First-principles data

[r2SCAN meta-GGA] YAgSi (P6_3mc): ΔH_f = -0.6 eV per atom
[r²SCAN+rVV10] YHS2 (Pmn2_1): ΔH_f = -1.6 eV per atom
[HSE06 hybrid DFT] Mo5Pt (Cmmm): ΔH_f = 0.1 eV per atom
[HSE06 hybrid DFT] CsRbNa2Ti2O6 (Amm2): ΔH_f = -2.5 eV per atom